Calculated properties

DFT-r2SCAN run on ZrFe2Zn20 (Fd-3m) finished: energy of formation = -0.12 eV per atom